Computed values

Formula	Space group	Case	Theory	Strain energy per atom [meV per atom]	Half-trace of the in-plane stress tensor (compression negative) [GPa]
Ti<sub>3</sub>Ta<sub>3</sub>C<sub>4</sub>Si<sub>2</sub>	P3m1	(10-10) plane strained biaxially by +4.5%	PBEsol	54.82	15.44
gamma-brass (Cu<sub>5</sub>Zn<sub>8</sub>)	-	(001) plane strained biaxially by -1%	PET-OMat-S (machine-learned potential)	1.481	-1.759